[RPBE] niobium disilicide (space group P6_222, No. 180), interstitial C atom next to a Si vacancy (remark: not checked against measurements): formation energy relative to that of C on Si's site = 0.03 eV, formation energy relative to that of C's most stable site (extreme Nb-rich limit, where a native defect costs no energy) = 0.03 eV, formation energy relative to that of C's most stable site (extreme Si-rich limit, where a native defect costs no energy) = 2.30 eV, formation energy relative to that of C's most stable site (chemical potentials midway between their two extremes) = 0.47 eV